{"compound": "Mg2Ga", "space_group": "P-62m", "system": "Cd(Mg) (next to 6 Ga and 6 Mg), substitution level 1/24", "method": "SCAN", "remark": "doubtful: it includes the strain energy of another functional's geometry", "substitution energy [eV]": -0.01}